First-principles data

Q: What does PET-MAD-S 1.6 (machine-learned potential) give for zinc silicon nitride [R3m]?
A: The bulk elastic modulus is 186 GPa.

Task: estimate the GGA-PBEsol result for Zr2SiGeO8 [I-4].
Answer: theoretical density 5.631 g/cc, average distance from each atom to its closest neighbor 1.790 angstrom, lattice parameter a 4.805 angstrom, unit cell dimension c 10.50 angstrom, mean nearest-neighbour (NN) distance of germanium for a coordination number of 4 1.772 angstrom and mean nearest-neighbour (NN) distance of silicon for a coordination number of 4 1.668 angstrom